DFT results

Calculations on tetragonal AuLi (I41/amd, no. 141) with r2SCAN yield a crystal density of 10.95 g/cm³, an average distance from each atom to its closest neighbor of 2.737 Å, an a-axis lattice constant of 3.870 Å, a unit cell dimension c of 8.261 Å and a mean distance between the lithium site and the 12 closest atoms of 2.799 Å.
With r²SCAN+rVV10, we obtain for hexagonal MoPtSe4 (P-6m2, no. 187) a crystal density of 7.900 g/cm³, an average distance from each atom to its closest neighbor of 2.541 Å, an a-axis lattice constant of 3.405 Å, a unit cell dimension c of 12.70 Å and a mean distance between the platinum site and the 6 closest atoms of 2.530 Å.
With r2SCAN, we obtain for monoclinic Ti2RuSi2 (C2/m, no. 12) a crystal density of 5.730 g/cm³, an average distance from each atom to its closest neighbor of 2.454 Å and a mean nearest-neighbour (NN) distance of ruthenium for a coordination number of 4 of 2.344 Å.
With HSE06, we obtain for monoclinic ScSbO4 (C2/m, no. 12) a crystal density of 4.685 g/cm³, an average distance from each atom to its closest neighbor of 1.937 Å, an a-axis lattice constant of 13.02 Å, a b of 3.911 Å, a unit cell dimension c of 6.730 Å and a conventional unit-cell parameter β of 107.4 deg.